Computed values

r2SCAN+rVV10 run on (110)-oriented CoTa8 surface (space group I4/mmm), 20.3 Å thick film finished: work function = 5.0 eV
DFT (r2SCAN) run on Fe3Co (space group P4/nmm) finished: V/N = 12 Å³/atom
DFT (r2SCAN) run on (100)-oriented CrK2FrO4 surface (space group I-42m), 15.9 Å thick film finished: net spin moment = 0.1 μB/atom
DFT (r2SCAN) run on SnGeSi4 (space group P3m1), phosphorus dopant on a silicon site (site 6 of 8), 4.17% P doping finished: unit-cell edge length a = 4.014 Å, cell length c = 19.56 Å, average of the 4 shortest interatomic distances from the doping site = 2.488 Å, volume change per atom = -0.163 %
DFT (r2SCAN) run on Fe3PtNi12 (space group Pmmm), neutral Ni-on-Fe antisite (site 1 of 2), 32-atom cell, from the pure elements finished: formation enthalpy = 0.5 eV
DFT-PBEsol run on PtCo2Mo, thin film exposing the (100) face, slab thickness of about 7 Å finished: average DOS within approximately ±0.2 eV of the Fermi level = 1.268 states/eV per atom, spin polarization ratio near the Fermi energy = -29.12 %, largest local magnetic moment (spin contribution) = 1.181 Bohr magnetons
r2SCAN+D3(BJ) run on Mo3ZrS5Te3 (space group P3m1), neutral sulfur self-interstitial, 36-site supercell (remark: doubtful) finished: total magnetic moment per cell = 1.974 Bohr magnetons
hybrid DFT (HSE06) run on ZnCdMgSe3 (space group P63mc), neutral hydrogen at an interstitial site, 36-site supercell finished: calculated largest gap near EF = 1.589 eV, calculated energy gap between occupied and unoccupied states = 0.000 eV